1. hexagonal In2Zn3BaO7 in P63mc: r²SCAN + spin-orbit coupling valence spin splitting 0.00 meV, conduction spin splitting 0.00 meV
2. rhombohedral ordered Mg0.5Zn0.5O in R-3m: r²SCAN + spin-orbit coupling valence spin splitting 0.00 meV, valence spin splitting coefficient α 0.00 eV Å, conduction spin splitting 0.00 meV, conduction spin splitting coefficient α 0.00 eV Å
3. rhombohedral SnIn3Na3S8 in R-3m: r²SCAN + spin-orbit coupling valence spin splitting 0.00 meV, valence spin splitting coefficient α 0.00 eV Å, conduction spin splitting 0.00 meV, conduction spin splitting coefficient α 0.00 eV Å
4. triclinic C14H18Br2HgN2 in P-1: r²SCAN + spin-orbit coupling valence spin splitting 0.00 meV, valence spin splitting coefficient α 0.00 eV Å, conduction spin splitting 0.00 meV, conduction spin splitting coefficient α 0.00 eV Å
5. orthorhombic ZnRb2Br4 in Pnma: r²SCAN + spin-orbit coupling valence spin splitting 0.00 meV, valence spin splitting coefficient α 0.00 eV Å, conduction spin splitting 0.00 meV, conduction spin splitting coefficient α 0.00 eV Å
6. orthorhombic Mg3Cs2GeAs4 in C222: r²SCAN + spin-orbit coupling valence spin splitting 0.00 meV, valence spin splitting coefficient α 0.05 eV Å, conduction spin splitting 0.00 meV, conduction spin splitting coefficient α 0.11 eV Å
7. rhombohedral AlBe2RbF8 in R-3m: r²SCAN + spin-orbit coupling valence spin splitting 0.00 meV, valence spin splitting coefficient α 0.00 eV Å, conduction spin splitting 0.00 meV, conduction spin splitting coefficient α 0.00 eV Å
8. Dion–Jacobson Ta2LaRbO7: r²SCAN + spin-orbit coupling valence spin splitting 0.00 meV, valence spin splitting coefficient α 0.00 eV Å, conduction spin splitting 0.00 meV, conduction spin splitting coefficient α 0.00 eV Å
9. sodalite-type Al6Ca4O13: r²SCAN + spin-orbit coupling valence spin splitting 0.00 meV, conduction spin splitting 0.00 meV
10. monoclinic In2Li2SiS6 in Cc: r²SCAN + spin-orbit coupling valence spin splitting 0.00 meV, conduction spin splitting 0.00 meV
11. tetragonal Pa2BaLi2O7 in I4/mmm: r²SCAN + spin-orbit coupling valence spin splitting 0.00 meV, valence spin splitting coefficient α 0.00 eV Å, conduction spin splitting 0.00 meV, conduction spin splitting coefficient α 0.00 eV Å
12. monoclinic InBaF5 in P21/c: r²SCAN + spin-orbit coupling valence spin splitting 0.00 meV, valence spin splitting coefficient α 0.00 eV Å, conduction spin splitting 0.00 meV, conduction spin splitting coefficient α 0.00 eV Å